First-principles data

## Cs3Nd2ErS6 [C2/m]
r²SCAN+rVV10 results
⟨q_Bader⟩(Cs): 0.79 e
⟨q_Bader⟩(Nd): 1.96 e
⟨q_Bader⟩(Er): 1.98 e
⟨q_Bader⟩(S): -1.38 e

## CaRhAuGa2 [P4/nmm]
r²SCAN results
unscreened Drude plasma energy: 4.98 eV
lowest principal unscreened plasma frequency: 3.85 eV
ħω of the lowest plasmon: 12.09 eV
negative of the ratio of the real to the imaginary part of the permittivity at 633 nm: 0.66
αs (opaque sample): 31 %
T_lum (film thickness 10 nm): 31 %

## LiMoTcN3 [P21/m]
r²SCAN results
atomic volume: 10.0 A^3/atom

## Rh4AgZnGa2 [P4/mmm]
r²SCAN results
Re(ε) at 633 nm: -0.66
imaginary part of the dielectric function at 633 nm: 18